Simulation summary

With transition-state theory on optB88-vdW//r2SCAN+rVV10, we obtain for the reaction Mo(PhEt)2 → Mo(PhEt)* + PhEt* (Mo(PhEt)2 = bis(ethylbenzene)molybdenum) at a full inhibitor layer of 3-hexyne (bound by hexyne → C6H9* + ½ H2; 2.8 per nm²), less one molecule per cell, on clean TiN(100) surface (1.78 nm² cell, gas at 10 Pa) (remark: not checked against measurements; from a constrained structure, not a true saddle; the inhibitors move aside, over an unknown barrier; with estimated vibrations) a lg(k/s⁻¹) for the reaction starting from the adsorbed state, 250 °C of -2.9.
With rev-vdW-DF2//r2SCAN+rVV10, we obtain for 4H-SiC(0001), with one H on each top Si atom, after adsorbing 12.2 H per nm² (0.98 nm² cell) (remark: a rebuilt layer, which a real surface needn't reach; on the hexagonally stacked one of this polytype's two terraces; r2SCAN+rVV10 missed its lab check on level shifts) a vacuum-level shift ΔE_vac from the unmodified surface, with the slab-interior potential as reference of -0.33 eV.
With r2SCAN-D4//ωB97X-D3(BJ), we obtain for gaseous BF3(NH3) (name: amminetrifluoroboron) (remark: not checked against measurements) a vertical ionisation energy (VIE) of 12.44 eV and a first adiabatic ionization energy (cation fragmented but still loosely held together) of 10.48 eV.
Calculations on a C atom (in CH3; bonded to 3 H, and to 2 Ru of the surface) of reacted SiHMe3 (split into C2H6Si (on Ru), H (on Ru) and CH3 (on Ru)) on bare RuAl(110) (coverage 1.00 per nm²) with r2SCAN ΔSCF on r2SCAN+rVV10 geometries (remark: its lab check passed, but had no case like this; other products may be lower) yield a C 1s core-electron binding energy (CEBE) from E_F on a scale anchored to one measured line of 283.74 eV.
With ωB97M-V/SMD//B3LYP-D4, we obtain for HF-induced Si–N scission of Si(OSiH3)2(OH)-NHSiH3 (SiON cluster model) in water (3 further explicit waters, etchant at 1 mol/L, associative path) (remark: this method missed its lab check) a product complex (PC) electronic energy relative to infinitely separated reactants of -72.6 kJ/mol.
Calculations on Sc substituting for Al at the (112) antiphase boundary in NiAl (nickel monoaluminide) in Pm-3m, No. 221 (with a shift of 1/2[11-1]) with r2SCAN meta-GGA (remark: not checked against measurements) yield a segregation energy at the site closest to the fault plane (negative = bound) of -0.276 eV.
With HSE06-D3//r2SCAN+rVV10, we obtain for InEt3 adsorbed on bare β-Ga2O3(010) (coverage 0.73 per nm², reacted: split into InC4H10 (on O) and C2H5 (on Ga), 1 In-C bond opened) (remark: not checked against measurements; the surface is metastable, as it has a lower form; other products may be lower) an E_ads for reactive adsorption from the gas phase (negative if exothermic) of -3.90 eV.
Calculations on Ga_Hf defect near the interface between amorphous HfO2 and the amorphous InGaZn4O7 beneath it (6.1 Å into the amorphous HfO2 from interface 1, at a site bonded to 7 O) with HSE06 hybrid DFT (remark: one site in one model; includes a wider rearrangement of the stack; this method missed its lab check) yield a +1/-1 trap level above the valence band edge of amorphous InGaZn4O7 of 1.68 eV, a separation between the amorphous InGaZn4O7 conduction-band edge and the +1/-1 trap level, E_C − E_t of 0.79 eV, a +1/-1 trap level above the valence band edge of amorphous HfO2 of 1.56 eV and a separation between the amorphous HfO2 conduction-band edge and the +1/-1 trap level, E_C − E_t of 4.00 eV.